crystal	symmetry	functional	conduction-band effective mass [m₀]
MgPb7S8	C2/m	PBEsol	0.20